First-principles data

Al4Ta (No. 87) / DFT-r2SCAN / interband ε2 averaged over 800–2500 nm: 20
IrLa3NSe (No. 11) / r2SCAN+rVV10 / interband ε2 averaged over 800–2500 nm: 6.5
Au3Ag2Ge (No. 11) / DFT-r2SCAN / interband ε2 averaged over 800–2500 nm: 40
Ga4Ir5Sc (No. 123) / DFT-r2SCAN / interband ε2 averaged over 800–2500 nm: 27